{"compound": "La13Zn2", "space_group": "P-1, No. 2", "system": "neutral zinc-site vacancy, 30-atom supercell", "method": "r2SCAN+D4", "electronic DOS in a window of about ±0.4 eV centered on the Fermi energy [states/eV per atom]": 1.355}
{"compound": "La5Ir2O12", "space_group": "C2/m, No. 12", "system": "neutral oxygen-site vacancy (site 1 of 4), 38-atom supercell", "method": "HSE06", "remark": "doubtful: the average over energy may be far from the value at the Fermi level itself, and can even change the other way", "electronic DOS in a window of about ±0.4 eV centered on the Fermi energy [states/eV per atom]": 0.186}
{"compound": "LaPdCd", "space_group": "P31m, No. 157", "method": "r2SCAN+SOC", "electronic DOS in a window of about ±0.4 eV centered on the Fermi energy [states/eV per atom]": 0.682}
{"compound": "Sr2CaZn3Sn4", "space_group": "P-4m2", "system": "neutral Zn-on-Sn antisite (site 2 of 3), 30-atom cell", "method": "GGA-PBEsol", "electronic DOS in a window of about ±0.4 eV centered on the Fermi energy [states/eV per atom]": 0.329}
{"compound": "MgSc6In", "space_group": "P4/mmm, No. 123", "system": "substitutional cadmium on the scandium site (next to 2 In, 2 Mg and 8 Sc), on 1 of 24 sublattice sites", "method": "GGA-PBEsol", "electronic DOS in a window of about ±0.4 eV centered on the Fermi energy [states/eV per atom]": 1.434}
{"compound": "UNi2P2", "space_group": "I4/mmm", "system": "neutral P vacancy, 25-atom cell", "method": "GGA-PBEsol", "electronic DOS in a window of about ±0.4 eV centered on the Fermi energy [states/eV per atom]": 1.345, "spin polarization ratio near the Fermi energy [%]": 46.49, "net spin magnetic moment per cell [μ_B]": 7.49, "highest spin magnetic moment among all atomic sites [μ_B]": 1.389}
{"compound": "CaMgIn", "space_group": "P4/nmm, No. 129", "method": "r2SCAN+SOC", "electronic DOS in a window of about ±0.4 eV centered on the Fermi energy [states/eV per atom]": 0.469}
{"compound": "Zr3TiN4", "space_group": "Cmmm, No. 65", "method": "GGA-PBEsol", "electronic DOS in a window of about ±0.4 eV centered on the Fermi energy [states/eV per atom]": 0.362}
{"compound": "W3FeB3", "space_group": "Cmcm, No. 63", "system": "substitutional molybdenum on the tungsten site (15-fold site), on 1 of 18 sublattice sites", "method": "r2SCAN+SOC", "electronic DOS in a window of about ±0.4 eV centered on the Fermi energy [states/eV per atom]": 0.493}
{"compound": "Mo7CrN8", "space_group": "P3m1, No. 156", "system": "substitutional indium on the molybdenum site (site 3 of 3), on 1 of 14 sublattice sites", "method": "LDA", "electronic DOS in a window of about ±0.4 eV centered on the Fermi energy [states/eV per atom]": 0.479, "net spin magnetic moment per cell [μ_B]": 0.001, "highest spin magnetic moment among all atomic sites [μ_B]": 0.000}
{"compound": "MgYGe", "space_group": "I4/mmm, No. 139", "system": "substitutional tin on the germanium site, on 1 of 10 sublattice sites", "method": "HSE06", "electronic DOS in a window of about ±0.4 eV centered on the Fermi energy [states/eV per atom]": 0.272}
{"compound": "Ti5IrGa2", "space_group": "I4/mmm, No. 139", "method": "BEEF-vdW", "electronic DOS in a window of about ±0.4 eV centered on the Fermi energy [states/eV per atom]": 0.886}
{"compound": "Ti2S3", "space_group": "R-3", "system": "Sn substituting for Ti (site 2 of 3), 1 in 12", "method": "OFR2", "electronic DOS in a window of about ±0.4 eV centered on the Fermi energy [states/eV per atom]": 0.612}
{"compound": "Nb2Rh3Ni3", "space_group": "Pmmm, No. 47", "system": "neutral antisite nickel on the rhodium sublattice (site 1 of 3), 32-atom supercell", "method": "MGGAC", "electronic DOS in a window of about ±0.4 eV centered on the Fermi energy [states/eV per atom]": 0.541}
{"compound": "Si8C2Sn5Ge", "space_group": "I-42m, No. 121", "method": "HSE06", "electronic DOS in a window of about ±0.4 eV centered on the Fermi energy [states/eV per atom]": 0.148}
{"compound": "Sr2Ir4SnSb3", "space_group": "P-4m2, No. 115", "system": "neutral antisite antimony on the iridium sublattice (site 3 of 3), 30-atom supercell", "method": "HSE12s", "electronic DOS in a window of about ±0.4 eV centered on the Fermi energy [states/eV per atom]": 0.416}
{"compound": "Zr2Zn3Al3", "space_group": "Pmmm, No. 47", "method": "SCAN", "electronic DOS in a window of about ±0.4 eV centered on the Fermi energy [states/eV per atom]": 0.269}
{"compound": "Hf6CO2", "space_group": "P-31m, No. 162", "method": "GGA-PBEsol", "electronic DOS in a window of about ±0.4 eV centered on the Fermi energy [states/eV per atom]": 0.728, "shear modulus (VRH average) [GPa]": 84.76, "Young's modulus E in the Hill approximation [GPa]": 220.0, "elastic stiffness c11 [GPa]": 303.8, "elastic stiffness c12 [GPa]": 121.9, "elastic stiffness c13 [GPa]": 117.8}
{"compound": "Pt3In", "space_group": "C2/m, No. 12", "system": "neutral interstitial hydrogen, 32-atom supercell", "method": "r²SCAN", "electronic DOS in a window of about ±0.4 eV centered on the Fermi energy [states/eV per atom]": 0.558}
{"compound": "Fe6CoPt2Ni", "space_group": "P4mm, No. 99", "system": "substitutional copper on the iron site (next to 4 Fe and 8 Pt), 16.7% Cu-doped", "method": "LDA", "electronic DOS in a window of about ±0.4 eV centered on the Fermi energy [states/eV per atom]": 1.002, "spin polarization ratio near the Fermi energy [%]": -25.19, "net spin magnetic moment per cell [μ_B]": 15.63, "highest spin magnetic moment among all atomic sites [μ_B]": 2.714}
{"compound": "AuAg2S2", "space_group": "I4/mmm", "method": "rVV10", "electronic DOS in a window of about ±0.4 eV centered on the Fermi energy [states/eV per atom]": 0.244}
{"compound": "Ni6BSi2", "space_group": "P31m, No. 157", "method": "HSE06", "electronic DOS in a window of about ±0.4 eV centered on the Fermi energy [states/eV per atom]": 0.295}
{"compound": "TaV2Ge6", "space_group": "C222, No. 21", "method": "GGA-PBEsol", "electronic DOS in a window of about ±0.4 eV centered on the Fermi energy [states/eV per atom]": 0.457}
{"compound": "LuPdSn", "space_group": "P31m, No. 157", "system": "substitutional yttrium on the lutetium site, on 1 of 9 sublattice sites", "method": "GGA-PBEsol", "electronic DOS in a window of about ±0.4 eV centered on the Fermi energy [states/eV per atom]": 0.391}
{"compound": "Ni2Ge (dinickel germanide)", "space_group": "P6_3/mmc, No. 194", "system": "substitutional palladium on the nickel site (11-fold site), on 1 of 24 sublattice sites", "method": "GGA-PBEsol", "electronic DOS in a window of about ±0.4 eV centered on the Fermi energy [states/eV per atom]": 0.574}
{"compound": "Ti2Pt3Ni3", "space_group": "Pmmm, No. 47", "method": "r²SCAN", "electronic DOS in a window of about ±0.4 eV centered on the Fermi energy [states/eV per atom]": 0.520}
{"compound": "Ag4GeSb3Te8", "space_group": "R-3m", "system": "neutral Ag vacancy (site 1 of 2), 32-atom cell", "method": "HSE06", "electronic DOS in a window of about ±0.4 eV centered on the Fermi energy [states/eV per atom]": 0.274}
{"compound": "SnZrNb2S8", "space_group": "P2/m, No. 10", "system": "neutral antisite tin on the niobium sublattice (site 2 of 2), 24-atom supercell", "method": "optB88-vdW", "electronic DOS in a window of about ±0.4 eV centered on the Fermi energy [states/eV per atom]": 0.387}
{"compound": "PtPdV6SiGe3", "space_group": "Pm, No. 6", "method": "HISS", "electronic DOS in a window of about ±0.4 eV centered on the Fermi energy [states/eV per atom]": 0.360}
{"compound": "Ag2Cu", "space_group": "P-3m1, No. 164", "system": "substitutional lithium on the silver site (site 1 of 3), on 1 of 24 sublattice sites", "method": "N12", "electronic DOS in a window of about ±0.4 eV centered on the Fermi energy [states/eV per atom]": 0.275}
{"compound": "Pt4SSe4Te3", "space_group": "P1, No. 1", "system": "substitutional bismuth on the selenium site (site 4 of 4), on 1 of 8 sublattice sites", "method": "rev-vdW-DF2", "remark": "doubtful: the average over energy may be far from the value at the Fermi level itself, and can even change the other way", "electronic DOS in a window of about ±0.4 eV centered on the Fermi energy [states/eV per atom]": 0.347}
{"compound": "δ-Sb2Te", "system": "substitutional gallium on the antimony site (site 2 of 3), on 1 of 24 sublattice sites", "method": "r2SCAN+D3(BJ)", "electronic DOS in a window of about ±0.4 eV centered on the Fermi energy [states/eV per atom]": 0.201}